{"compound": "PtCo4Pd", "space_group": "P3m1", "system": "on the lattice of FeCo4Pd", "method": "DFT (PBEsol)", "net moment [μB per atom]": 1.2}